{"compound": "trigonal In₂AlAs₃", "space_group": "#156", "method": "MACE-MPA-0 (machine-learned potential)", "enthalpy of formation [eV atom⁻¹]": -0.29}
{"compound": "Nb3MoS7Se", "space_group": "P3m1", "method": "PET-OMat-S (machine-learned potential)", "remark": "doubtful: it includes the strain energy of another functional's geometry", "enthalpy of formation [eV atom⁻¹]": -0.93}